Computed values

We ran HSE06 hybrid DFT on trigonal Ba4Ta2O9 (space group P321) and found that its calculated E_gap is 5.1 eV.

We ran r²SCAN+U on triclinic Li7Fe9O16 (space group P1) and found that its net spin moment is 0.1 μB per atom.